First-principles data

When Si–C bond cleavage by H$_{3}$PO$_{4}$ in the low-k organosilicate cluster model Si(OSiH$_{3}$)$_{2}$(OH)-CH$_{3}$ in aqueous solution (3 further explicit waters, etchant at 1 mol/L, direct path with no adduct) is calculated with ωB97M-V/SMD//B3LYP-D4 (remark: this method missed its lab check), the gas-phase electronic part of the Gibbs energy barrier at 25 °C is 40.0 kJ/mol, the continuum solvation part of the Gibbs energy barrier at 25 °C is 76.6 kJ/mol, the zero-point part of the Gibbs energy barrier at 25 °C is 6.1 kJ/mol, the thermal enthalpy part of the Gibbs energy barrier at 25 °C is -6.7 kJ/mol and the entropic (-TΔS) part of the Gibbs energy barrier at 25 °C is 73.9 kJ/mol.